First-principles data

formula; symmetry; system; method; remark; result
tetragonal Sc4AgZn; P4/mmm, No. 123; Cd substitutional on Zn (Cd_{Zn}), 1 in 4; HSE06; -; near-Fermi-level density of states (DOS, window half-width ≈ 0.4 eV) 1.012 states/eV per atom
triclinic Cu2HfS2Se; P-1, No. 2; Br substitutional on Se (Br_{Se}), 1 in 4; LDA; doubtful: it includes the strain energy of another functional's geometry; ΔE_sub 0.72 eV
hexagonal Hf5TiN6; P-6m2, No. 187; vanadium substitutional on Ti, 1 in 4; PET-MAD-S 1.6 (machine-learned potential); -; ΔE_sub 1.56 eV
tetragonal AlInO2; I4mm, No. 107; -; MACE-MPA-0+D3(BJ) (machine-learned potential); -; volume per atom 15.2 Å^3/atom